First-principles data

r2SCAN meta-GGA predicts that KY3F10-type KYb3F10 (for T = 600 K) has a frequency at 50% cumulative lattice thermal conductivity of 49 1/cm and a frequency at 90% cumulative lattice thermal conductivity of 127 1/cm.